Simulation summary

| compound | symmetry | case | method | remark | result |
|---|---|---|---|---|---|
| diamond cubic Si | Fd-3m | Ge on Si's site next to interstitial H, charge +1, nearly C3v symmetry, atom: the defect's H, with 1 Si and 1 Ge as neighbours | DFT-r2SCAN | the structure may be metastable in r2SCAN | maximum eigenvalue of the atom's 3×3 on-site Hessian block (all other atoms frozen) 16.4 eV/Å²; second-largest eigenvalue of the single-atom Hessian (all other atoms frozen) 0.30 eV/Å²; on-site force constant along the softest direction (all other atoms fixed) 0.29 eV/Å²; ΔZPE (H − D, harmonic approximation) 48 meV |
| 4H-carborundum | P6_3mc | Ge–C defect pair (Ge_Si–C_Si), 4H polytype, charge 0, Cs symmetry, atom: the defect's C, with 4 C as neighbours | DFT-r2SCAN | - | maximum eigenvalue of the atom's 3×3 on-site Hessian block (all other atoms frozen) 22.1 eV/Å²; second-largest eigenvalue of the single-atom Hessian (all other atoms frozen) 21.2 eV/Å²; on-site force constant along the softest direction (all other atoms fixed) 20.8 eV/Å² |